At the PBE level, FeMnNi [Fmm2] (-1% uniaxial strain along [100]) shows a d_max from Fe to its first coordination shell of 2.534 Å and an average transverse strain of 0.365 %.